Relaxed structures from a DFT study of these cases:
- an O vacancy with 2 N in place of 2 O beside it near the interface of amorphous SiO2 on β-Ga2O3(-201)
- an O vacancy near the interface of amorphous SiO2 on β-Ga2O3(-201)

They can include metastable forms and reference structures, such as a clean host or a free molecule. Learned potentials proposed many of the starting structures, and made any amorphous part.

A periodic cell (Ga60N2O153Si33), relaxed in r2SCAN:
248
Lattice="10.5862 0 0 0.3246 10.5813 0 0 0 27.0751" pbc="T T T"
Ga 4.102 6.827 0.308
Ga 7.999 0.582 0.386
Ga 10.27 2.875 0.653
Ga 1.767 4.75 0.693
O 9.791 1.09 0.836
O 3.522 5.15 0.836
O 5.83 7.159 0.896
O 8.057 9.377 0.885
O 8.977 6.524 1.046
O 1.434 3.015 1.122
O 2.079 0.315 1.222
Ga 6.383 8.824 1.325
O 10.768 8.877 1.254
O 6.943 1.63 1.415
O 3.036 7.988 1.381
O 4.123 2.366 1.483
O 6.301 4.46 1.463
O 5.139 10.097 1.512
O 9.074 3.847 1.579
O 0.84 5.965 1.688
Ga 4.566 4.074 2.225
Ga 0.161 0.059 2.284
Ga 5.322 1.194 2.348
Ga 7.447 3.222 2.319
Ga 6.59 6.089 2.33
Ga 9.045 8.438 2.262
Ga 2.482 2.08 2.414
Ga 1.488 7.528 2.438
Ga 3.535 9.588 2.42
Ga 9.7 5.445 2.541
O 7.214 7.973 2.967
O 0.796 1.507 3.314
O 1.713 9.293 3.33
O 9.531 10.032 3.256
O 2.987 3.665 3.404
O 5.086 5.662 3.388
O 10.053 7.268 3.413
O 3.498 0.72 3.455
O 5.792 2.856 3.467
O 7.961 5.291 3.454
O 6.378 0.069 3.629
O 8.54 2.25 3.654
O 0.141 4.359 3.735
O 4.554 8.511 3.668
O 2.334 6.517 3.792
Ga 8.044 0.577 4.179
Ga 10.233 2.662 4.207
Ga 1.852 4.803 4.243
Ga 4.059 6.851 4.28
Ga 6.212 9.014 4.26
Ga 1.548 9.387 5.231
Ga 3.42 0.899 5.303
Ga 5.613 3.048 5.28
Ga 7.778 5.196 5.301
Ga 9.94 7.306 5.285
O 3.227 9.798 5.838
O 5.102 1.371 5.863
O 7.301 3.524 5.88
O 9.47 5.631 5.884
O 1.035 7.736 5.861
O 0.048 0.003 6.001
O 6.587 6.381 6.034
O 8.726 8.488 5.985
O 7.893 0.683 6.051
O 2.261 2.115 6.051
O 10.091 2.787 6.076
O 4.458 4.232 6.089
O 1.691 4.902 6.106
O 3.863 6.998 6.121
O 6.026 9.12 6.077
Ga 6.11 0.326 7.107
Ga 0.697 1.517 7.061
Ga 8.311 2.436 7.109
Ga 2.918 3.632 7.098
Ga 10.5 4.537 7.094
Ga 5.068 5.76 7.131
Ga 2.083 6.637 7.105
Ga 7.211 7.889 7.106
Ga 4.241 8.754 7.118
Ga 9.388 10.016 7.051
O 9.497 1.184 8.103
O 6.765 1.849 8.146
O 1.124 3.282 8.086
O 3.289 5.391 8.138
O 5.463 7.514 8.117
O 2.68 8.172 8.113
O 7.622 9.635 8.074
O 4.875 10.302 8.086
O 8.972 3.951 8.19
O 0.531 6.047 8.164
O 1.717 0.455 8.289
O 8.252 6.791 8.311
O 10.404 8.916 8.255
O 3.928 2.576 8.367
O 6.108 4.694 8.366
Ga 3.412 0.881 8.943
Ga 9.932 7.258 8.872
Ga 1.506 9.373 8.852
Ga 5.607 3.021 8.99
Ga 7.78 5.133 8.963
Ga 1.015 3.334 9.906
Ga 7.4 9.785 9.933
Ga 9.286 1.341 9.978
Ga 3.136 5.533 9.992
Ga 5.289 7.662 9.985
O 9.115 10.214 10.433
O 0.407 1.74 10.534
O 4.824 5.97 10.546
O 7.01 8.062 10.478
O 2.624 3.876 10.6
O 5.938 0.345 10.742
O 3.144 1.094 10.728
O 9.778 7.275 10.744
O 4.149 8.87 10.676
O 1.277 9.402 10.68
O 5.532 3.228 10.844
O 1.979 6.734 10.779
O 8.169 2.468 10.938
O 7.689 5.248 10.854
O 10.531 4.381 11.116
Ga 0.439 6.217 11.75
Ga 2.659 8.343 11.722
Ga 10.155 9.186 11.652
Ga 1.508 0.627 11.791
Ga 7.94 7.042 11.796
Ga 6.487 1.767 11.936
Ga 3.657 2.721 11.858
Ga 5.766 4.921 11.862
Ga 8.666 3.984 11.957
Ga 4.677 10.375 12.098
O 10.418 0.168 12.603
O 4.772 1.556 12.746
O 8.623 8.59 12.669
O 2.896 9.958 12.68
O 1.995 2.257 12.778
Ga 0.773 3.538 12.779
O 4.206 4.351 12.818
O 6.409 6.46 12.796
O 0.682 7.919 12.85
O 9.249 5.721 12.968
O 3.532 7.215 13.032
O 1.378 5.222 13.126
O 6.964 3.807 13.174
N 7.484 0.95 13.34
O 9.703 3.037 13.341
Ga 7.355 9.795 13.278
Ga 9.237 1.248 13.411
N 5.644 9.355 13.37
Ga 3.109 5.563 13.55
Ga 5.23 7.645 13.668
Si 0.468 8.088 14.459
Si 9.283 5.825 14.62
Si 6.895 3.966 14.818
O 9.625 7.403 14.941
O 0.749 9.6 14.893
O 7.899 5.218 15.196
O 10.568 5.041 15.319
O 1.574 7.213 15.254
O 5.38 4.205 15.43
O 4.879 7.123 15.414
O 9.287 0.676 15.523
O 2.828 5.137 15.54
O 7.456 2.664 15.611
Si 1.306 5.782 15.926
Si 0.129 0.013 16.112
Si 4.047 4.244 16.342
O 1.158 1.226 16.387
Si 8.012 1.366 16.354
O 3.197 2.882 16.424
Si 4.889 8.063 16.688
O 3.956 9.425 16.73
O 6.866 0.352 16.858
O 6.439 8.487 17.031
Si 2.169 2.064 17.361
O 0.378 9.63 17.395
O 1.037 5.892 17.489
O 8.858 1.757 17.676
O 4.347 4.748 17.851
Si 6.776 9.775 17.944
O 4.273 7.299 18.009
O 3.142 1.108 18.193
O 8.079 4.178 18.159
Si 3.84 10.128 18.201
O 1.335 2.99 18.403
O 9.133 6.448 18.684
Si 8.415 2.759 18.843
Si 4.827 6.011 18.788
O 6.441 6.144 18.782
Si 10.754 6.301 18.804
O 5.383 10.077 18.774
Si 0.951 9.273 18.88
O 2.545 9.514 18.997
O 8.011 9.519 18.973
Si 7.875 5.496 19.079
O 0.72 7.727 19.266
O 7.037 2.235 19.528
O 9.685 2.854 19.833
Si 0.59 3.484 19.773
O 0.492 5.101 19.821
O 10.542 10.155 19.821
Si 8.992 9.822 20.238
O 4.264 5.955 20.306
O 7.879 5.006 20.619
Si 6.905 1.58 21.017
O 8.065 0.473 21.067
O 1.335 3.073 21.119
O 5.453 0.906 21.233
O 9.094 8.583 21.28
O 3.28 10.308 21.688
Si 4.365 5.622 21.912
Si 7.274 4.376 21.992
Si 4.108 0.836 22.134
O 7.296 2.756 22.051
O 5.708 4.748 22.116
O 3.522 2.323 22.158
O 3.008 4.822 22.321
Si 2.319 3.36 22.364
O 0.863 8.818 22.523
Si 9.801 8.684 22.747
Si 2.143 9.805 22.802
O 4.501 6.896 22.906
O 8.243 4.938 23.145
O 1.184 0.617 23.289
O 9.29 7.37 23.549
O 9.257 10.037 23.474
O 4.54 0.521 23.658
O 1.484 3.117 23.756
O 3.052 9.207 23.992
Si 8.255 6.234 24.118
O 6.714 6.641 24.253
Si 0.921 1.734 24.407
Si 5.205 7.191 24.375
O 5.518 8.774 24.625
Si 4.394 9.905 24.621
O 9.925 1.611 24.745
Si 8.998 0.248 24.887
O 8.727 5.801 25.583
O 4.265 6.689 25.572
O 7.682 0.715 25.665
O 1.665 1.416 25.822
O 9.944 9.683 25.872
O 4.082 10.477 26.103
O 0.24 7.214 26.296
O 1.815 9.358 26.322
Si 2.263 0.155 26.668
O 10.712 4.616 26.705
Si 0.379 8.766 26.68
Si 9.793 6.025 26.756

A periodic cell (Ga60N2O153Si33, charge +4), relaxed in HSE06:
248
Lattice="10.5862 0 0 0.3246 10.5813 0 0 0 27.0751" pbc="T T T"
Ga 8.013 0.598 0.336
Ga 4.115 6.823 0.275
Ga 10.278 2.906 0.6
Ga 1.765 4.776 0.651
O 9.783 1.133 0.838
O 3.513 5.177 0.863
O 5.826 7.174 0.902
O 8.072 9.409 0.897
O 1.426 3.055 1.127
O 8.991 6.547 1.052
O 2.065 0.34 1.207
Ga 6.399 8.838 1.238
O 10.782 8.886 1.265
O 6.978 1.634 1.415
O 3.063 7.996 1.381
O 4.129 2.393 1.467
O 6.309 4.495 1.464
O 5.168 10.106 1.517
O 9.11 3.853 1.599
O 0.871 5.959 1.723
Ga 0.163 0.101 2.24
Ga 4.567 4.102 2.18
Ga 5.336 1.222 2.28
Ga 7.459 3.246 2.257
Ga 6.594 6.123 2.323
Ga 9.052 8.469 2.254
Ga 2.485 2.11 2.374
Ga 1.494 7.563 2.386
Ga 3.534 9.619 2.355
Ga 9.717 5.468 2.505
O 7.208 8.02 2.963
O 0.799 1.53 3.313
O 1.728 9.323 3.32
O 9.543 10.07 3.256
O 3.491 0.748 3.425
O 5.801 2.885 3.431
O 3.002 3.682 3.409
O 7.982 5.35 3.442
O 5.1 5.695 3.405
O 10.063 7.304 3.412
O 6.347 0.153 3.668
O 8.517 2.326 3.691
O 4.509 8.59 3.708
O 10.707 4.425 3.789
O 2.304 6.59 3.825
Ga 8.04 0.629 4.1
Ga 10.237 2.705 4.137
Ga 1.858 4.848 4.168
Ga 4.046 6.902 4.212
Ga 6.194 9.07 4.184
Ga 3.449 0.937 5.233
Ga 5.636 3.08 5.209
Ga 10.014 7.303 5.248
Ga 1.608 9.409 5.177
Ga 7.828 5.205 5.252
O 5.094 1.438 5.898
O 7.288 3.573 5.913
O 9.479 5.677 5.936
O 1.061 7.81 5.928
O 3.242 9.877 5.904
O 0.125 0.01 6.032
O 7.927 0.715 6.028
O 6.651 6.394 6.037
O 8.827 8.486 6.034
O 2.309 2.121 6.07
O 10.12 2.808 6.059
O 4.509 4.237 6.106
O 1.741 4.933 6.082
O 3.898 7.045 6.104
O 6.073 9.165 6.054
Ga 6.152 0.363 7.016
Ga 0.734 1.564 6.999
Ga 8.348 2.453 7.029
Ga 2.929 3.672 7.022
Ga 10.554 4.55 7.049
Ga 5.106 5.796 7.031
Ga 7.278 7.9 7.012
Ga 9.465 10.042 6.965
Ga 2.149 6.669 7.064
Ga 4.301 8.8 7.061
O 7.681 9.684 8.009
O 9.513 1.205 8.082
O 1.166 3.316 8.088
O 3.368 5.432 8.132
O 0.604 6.074 8.118
O 5.518 7.577 8.074
O 6.798 1.849 8.189
O 8.994 3.945 8.179
O 2.771 8.209 8.171
O 4.958 10.339 8.176
O 1.688 0.527 8.345
O 3.909 2.639 8.377
O 6.109 4.806 8.374
O 8.274 6.866 8.368
O 10.406 9.014 8.39
Ga 3.395 0.949 8.823
Ga 5.615 3.106 8.813
Ga 10.01 7.264 8.777
Ga 1.557 9.408 8.793
Ga 7.826 5.159 8.871
Ga 7.54 9.777 9.771
Ga 9.338 1.43 9.881
Ga 1.074 3.43 9.905
Ga 5.372 7.711 9.873
Ga 3.282 5.493 9.953
O 0.413 1.834 10.548
O 7.038 8.161 10.467
O 2.729 3.866 10.607
O 9.134 10.351 10.586
O 3.138 1.023 10.735
O 5.532 3.364 10.716
O 4.884 6.136 10.678
O 2.075 6.688 10.715
O 9.911 7.315 10.688
O 10.495 4.558 10.79
O 7.691 5.28 10.82
O 4.357 8.942 10.79
O 1.504 9.439 10.756
O 8.203 2.476 10.976
O 6.287 0.179 11.153
Ga 8.151 7.126 11.521
Ga 2.791 8.227 11.488
Ga 4.368 0.023 11.745
Ga 0.561 6.085 11.731
Ga 10.413 9.088 11.665
Ga 1.47 0.85 11.78
Ga 6.48 2.188 11.794
Ga 9.011 3.982 11.796
Ga 5.944 5.028 11.807
Ga 3.641 2.953 12.017
Ga 8.093 10.413 12.366
O 8.715 8.715 12.501
O 4.893 1.637 12.639
O 0.016 0.115 12.697
O 4.373 4.543 12.837
O 2.072 2.296 12.894
O 9.39 5.528 12.886
O 0.606 7.772 12.863
O 1.572 5.064 12.992
O 7.089 6.526 13.037
O 3.378 9.989 12.992
O 6.885 3.611 13.106
O 3.377 7.361 13.051
O 9.805 2.886 13.248
Ga 9.306 1.159 13.563
Ga 0.903 3.491 13.718
Ga 3.18 5.659 13.652
Si 8.352 6.101 14.032
Ga 3.768 8.728 14.185
N 6.153 9.39 14.187
Si 10.783 7.798 14.454
N 7.099 9.367 14.725
Si 6.833 3.715 14.777
O 9.263 7.256 14.761
O 0.642 9.273 14.989
O 7.792 4.997 15.073
O 1.248 6.777 15.11
O 7.443 2.31 15.331
O 0.711 4.078 15.427
O 4.495 7.664 15.385
O 9.269 0.537 15.519
O 5.382 3.937 15.472
O 3.066 5.236 15.611
Si 1.366 5.42 15.981
Si 0.441 10.408 16.142
O 1.165 1.053 16.312
Si 8.014 1.254 16.425
O 3.094 2.854 16.401
Si 4.078 4.122 16.416
Si 4.687 8.163 16.906
O 3.754 9.51 16.931
O 6.852 0.302 16.984
O 6.248 8.518 17.153
Si 2.039 2.038 17.337
O 0.868 5.802 17.425
O 0.324 9.573 17.476
O 8.866 1.837 17.618
O 4.405 4.625 17.901
O 4.128 7.155 18.016
Si 6.671 9.77 18.106
O 7.969 4.148 18.193
O 3.026 1.195 18.273
O 1.16 2.953 18.318
Si 3.699 10.233 18.417
O 9.076 6.407 18.708
Si 4.799 5.927 18.844
O 6.393 6.164 18.765
Si 10.688 6.241 18.805
Si 8.373 2.745 18.874
O 5.263 10.113 18.882
Si 0.856 9.225 18.991
Si 7.806 5.479 19.114
O 7.883 9.439 19.098
O 0.714 7.651 19.24
O 2.425 9.576 19.167
O 7.045 2.096 19.516
Si 0.545 3.441 19.77
O 0.466 5.053 19.808
O 9.636 2.829 19.857
O 10.404 10.088 19.867
O 4.247 5.893 20.341
Si 8.884 9.741 20.362
O 7.78 4.989 20.639
O 1.377 3.017 21.048
Si 6.855 1.541 21.051
O 7.957 0.385 21.18
O 5.374 0.94 21.215
O 9.059 8.485 21.347
O 3.261 10.303 21.718
O 7.267 2.737 22.034
Si 7.218 4.351 22.034
Si 4.322 5.585 21.967
Si 4.079 0.829 22.18
O 5.654 4.703 22.179
O 3.477 2.302 22.267
O 2.947 4.806 22.329
Si 2.27 3.341 22.366
O 0.865 8.778 22.526
Si 9.817 8.605 22.792
Si 2.129 9.78 22.827
O 4.475 6.88 22.923
O 8.212 4.901 23.163
O 1.147 0.58 23.31
O 9.26 9.955 23.502
O 9.333 7.292 23.595
O 4.589 0.461 23.659
O 1.368 3.111 23.711
O 3.046 9.199 24.015
Si 8.24 6.199 24.127
O 6.715 6.659 24.223
Si 0.852 1.726 24.382
Si 5.197 7.166 24.382
Si 4.387 9.891 24.642
O 9.862 1.596 24.719
O 5.478 8.736 24.727
Si 8.959 0.226 24.87
O 7.637 0.692 25.639
O 8.675 5.778 25.612
O 4.27 6.608 25.567
O 1.59 1.443 25.818
O 9.914 9.72 25.925
O 4.048 10.526 26.097
O 10.803 7.232 26.301
O 1.797 9.374 26.329
Si 2.224 0.189 26.636
O 10.706 4.646 26.705
Si 9.768 6.044 26.737
Si 0.362 8.783 26.676

A periodic cell (Ga60N2O153Si33, charge +3, net moment 1 μB), relaxed in HSE06:
248
Lattice="10.5862 0 0 0.3246 10.5813 0 0 0 27.0751" pbc="T T T"
Ga 4.123 6.833 0.294
Ga 8.017 0.602 0.354
Ga 10.287 2.906 0.622
Ga 1.773 4.781 0.666
O 9.793 1.131 0.841
O 3.522 5.182 0.867
O 5.838 7.181 0.913
O 8.078 9.413 0.913
O 1.442 3.055 1.126
O 8.987 6.534 1.054
O 2.074 0.341 1.212
Ga 6.406 8.844 1.276
O 10.78 8.889 1.271
O 6.983 1.643 1.424
O 3.07 8.008 1.389
O 4.142 2.398 1.48
O 6.32 4.494 1.475
O 5.174 10.117 1.524
O 9.116 3.855 1.611
O 0.872 5.975 1.718
Ga 4.578 4.108 2.198
Ga 0.174 0.104 2.254
Ga 5.346 1.228 2.304
Ga 7.469 3.248 2.282
Ga 6.608 6.123 2.332
Ga 9.058 8.484 2.279
Ga 2.497 2.116 2.388
Ga 1.504 7.568 2.4
Ga 3.547 9.626 2.375
Ga 9.723 5.475 2.519
O 7.219 8.024 2.979
O 0.809 1.541 3.312
O 1.737 9.33 3.325
O 9.556 10.079 3.271
O 3.504 0.755 3.439
O 5.813 2.887 3.45
O 3.01 3.692 3.41
O 5.108 5.7 3.405
O 10.066 7.309 3.421
O 7.989 5.349 3.456
O 6.371 0.146 3.672
O 8.535 2.32 3.698
O 4.535 8.588 3.708
O 0.141 4.425 3.782
O 2.325 6.585 3.818
Ga 8.055 0.631 4.138
Ga 10.251 2.71 4.16
Ga 1.872 4.851 4.191
Ga 4.061 6.906 4.228
Ga 6.211 9.073 4.22
Ga 5.654 3.077 5.236
Ga 1.612 9.421 5.192
Ga 3.465 0.942 5.256
Ga 7.837 5.215 5.274
Ga 10.013 7.319 5.266
O 5.12 1.429 5.904
O 7.312 3.573 5.917
O 9.498 5.68 5.932
O 1.077 7.806 5.909
O 3.258 9.873 5.893
O 0.128 0.025 6.029
O 6.659 6.408 6.048
O 8.817 8.503 6.035
O 7.94 0.719 6.055
O 2.319 2.133 6.069
O 10.139 2.819 6.068
O 4.521 4.242 6.111
O 1.757 4.936 6.092
O 3.912 7.048 6.109
O 6.085 9.173 6.079
Ga 0.748 1.571 7.017
Ga 2.943 3.676 7.043
Ga 5.116 5.803 7.049
Ga 9.47 10.05 6.993
Ga 6.161 0.367 7.073
Ga 8.363 2.462 7.065
Ga 10.568 4.555 7.069
Ga 2.16 6.677 7.075
Ga 7.282 7.916 7.05
Ga 4.306 8.811 7.084
O 9.549 1.226 8.097
O 1.187 3.321 8.107
O 3.383 5.439 8.143
O 0.617 6.081 8.113
O 5.524 7.58 8.091
O 7.686 9.697 8.074
O 6.807 1.869 8.193
O 9.008 3.964 8.173
O 2.774 8.217 8.156
O 4.95 10.349 8.17
O 1.714 0.527 8.336
O 10.435 8.988 8.325
O 3.927 2.636 8.378
O 6.124 4.804 8.373
O 8.288 6.863 8.362
Ga 5.624 3.113 8.838
Ga 10.021 7.264 8.787
Ga 1.56 9.414 8.792
Ga 3.409 0.952 8.867
Ga 7.835 5.163 8.881
Ga 9.442 1.388 9.926
Ga 1.129 3.409 9.938
Ga 5.404 7.721 9.9
Ga 7.647 9.78 9.875
Ga 3.313 5.512 9.973
O 7.074 8.148 10.482
O 9.285 10.294 10.511
O 0.511 1.81 10.592
O 2.781 3.873 10.617
O 5.582 3.34 10.73
O 4.934 6.12 10.674
O 2.103 6.709 10.708
O 9.92 7.298 10.678
O 1.483 9.432 10.707
O 3.214 1.034 10.754
O 10.539 4.557 10.79
O 7.72 5.258 10.817
O 4.375 8.951 10.787
O 8.273 2.445 10.993
O 6.389 0.175 11.246
Ga 8.182 7.101 11.528
Ga 2.775 8.285 11.494
Ga 10.391 9.153 11.648
Ga 0.591 6.108 11.719
Ga 6.533 2.13 11.782
Ga 9.046 3.988 11.778
Ga 5.973 5.014 11.833
Ga 4.731 10.567 11.805
Ga 1.566 0.784 11.877
Ga 3.684 2.944 12.027
O 8.738 8.693 12.498
O 0.02 0.13 12.703
O 4.918 1.635 12.659
O 4.393 4.552 12.847
O 0.61 7.791 12.842
O 3.112 9.971 12.845
Ga 7.905 10.269 12.782
O 2.12 2.305 12.927
O 9.391 5.547 12.875
O 1.593 5.082 12.989
O 7.084 6.506 13.03
O 3.411 7.38 13.017
O 6.898 3.59 13.107
O 9.826 2.91 13.233
Ga 9.287 1.184 13.441
Ga 3.205 5.693 13.644
Ga 0.931 3.498 13.704
N 5.543 9.556 13.68
Si 8.351 6.103 14.03
Ga 3.735 8.777 14.144
N 6.587 9.609 14.164
Si 10.783 7.801 14.431
Si 6.838 3.706 14.774
O 9.259 7.265 14.755
O 0.653 9.264 14.983
O 7.795 4.993 15.07
O 1.233 6.766 15.092
O 7.439 2.308 15.345
O 0.708 4.066 15.419
O 4.321 7.634 15.396
O 9.265 0.508 15.533
O 5.386 3.935 15.475
O 3.056 5.217 15.605
Si 1.361 5.413 15.961
Si 0.433 10.401 16.13
O 1.164 1.043 16.32
Si 8.013 1.222 16.404
O 3.103 2.843 16.422
Si 4.076 4.12 16.41
O 6.848 0.263 16.943
Si 4.626 8.158 16.875
O 3.723 9.525 16.935
O 6.198 8.497 17.094
Si 2.035 2.026 17.342
O 0.86 5.793 17.411
O 0.342 9.556 17.465
O 8.832 1.816 17.623
O 4.404 4.639 17.893
O 4.108 7.176 18.039
Si 6.652 9.732 18.05
O 7.951 4.152 18.182
O 3.01 1.192 18.303
O 1.146 2.942 18.32
Si 3.694 10.228 18.42
O 9.069 6.403 18.705
Si 4.789 5.941 18.837
O 6.385 6.178 18.771
Si 10.684 6.232 18.787
Si 8.345 2.743 18.857
O 5.266 10.101 18.862
Si 0.858 9.211 18.977
Si 7.794 5.48 19.107
O 7.863 9.402 19.058
O 0.714 7.637 19.236
O 2.422 9.567 19.183
O 7.008 2.118 19.511
O 9.607 2.83 19.845
Si 0.52 3.434 19.76
O 0.453 5.046 19.797
O 10.387 10.063 19.848
O 4.244 5.884 20.341
Si 8.86 9.72 20.32
O 7.767 4.985 20.633
Si 6.839 1.536 21.033
O 7.938 0.375 21.131
O 1.334 3.016 21.055
O 5.363 0.926 21.221
O 9.03 8.485 21.338
O 3.247 10.29 21.718
O 7.262 2.723 22.028
Si 7.21 4.339 22.024
Si 4.315 5.57 21.961
Si 4.06 0.824 22.172
O 3.455 2.297 22.233
O 5.644 4.684 22.179
O 2.935 4.797 22.322
Si 2.25 3.335 22.355
O 0.839 8.78 22.523
Si 9.787 8.613 22.782
Si 2.111 9.773 22.823
O 4.468 6.858 22.927
O 8.2 4.896 23.156
O 1.137 0.577 23.306
O 9.235 9.963 23.5
O 9.308 7.297 23.587
O 4.548 0.475 23.664
O 1.368 3.103 23.715
O 3.025 9.189 24.012
Si 8.232 6.191 24.127
O 6.705 6.64 24.244
Si 0.853 1.717 24.387
Si 5.19 7.161 24.381
Si 4.37 9.883 24.633
O 9.863 1.588 24.727
O 5.476 8.739 24.678
Si 8.953 0.222 24.876
O 8.688 5.766 25.604
O 4.267 6.633 25.581
O 7.638 0.693 25.654
O 1.601 1.43 25.814
O 9.91 9.709 25.918
O 4.047 10.497 26.099
O 10.796 7.229 26.304
O 1.789 9.37 26.336
Si 2.227 0.177 26.644
O 10.712 4.642 26.714
Si 9.768 6.036 26.744
Si 0.355 8.779 26.684
